{"compound": "amorphous HfO2 surface bearing 6.7 OH groups per nm²", "system": "Hf(NO3)4 adsorbed on a full inhibitor layer of aniline (bound by aniline + OH* → C6H6N* + H2O; 4.2 per nm²), at a gas pressure of 10 Pa, in a 1.19 nm² simulation cell", "method": "transition-state theory on r²SCAN+rVV10", "remark": "not checked against measurements; one patch of a glass that a learned potential made; with estimated vibrations", "log10 of the equilibrium fractional coverage by the intact molecule at 250 °C, ignoring reactions": -9.8}